Calculated properties

When FePtNi intermetallic [P6̄m2] is calculated with MACE-MPA-0 (machine-learned potential), the average volume per atom is 13.1 Å³/atom. We ran vdW-DF-C09 on the lanthanum aluminum telluride LaAlTe₂ [Pm] and found that its average volume per atom is 28.8 Å³/atom. We ran MACE-MPA-0 (machine-learned potential) on SnPbBiSbO4Cl2 [Cm] (2 + 2 superlattice) and found that its average volume per atom is 19.8 Å³/atom. When the strontium calcium rhodium oxide SrCaRh₂O₂ [Pmmm] (SL with (m, n) = (2, 2)) is calculated with GGA-PBEsol, the average volume per atom is 16.3 Å³/atom.